Simulation summary

We ran HSE06 on an N dangling bond (backed by two Si) near the interface of Si₃N₄ on the polar faces of Al₀.₂₅Ga₀.₇₅N (5.2 Å into the amorphous Si3N4 from interface 1, the metal face, (0001), of Al0.25Ga0.75N against Si3N4, total charge +1, reaction: N-H + H on an anion → bare N + H2) (remark: one path at one site in one model; the bonds that change differ from those named; not checked against measurements) and found that its final-state energy relative to the isolated neutral dangling bond, gas-phase H₂ and a hole at the Al₀.₂₅Ga₀.₇₅N VBM is -1.63 eV.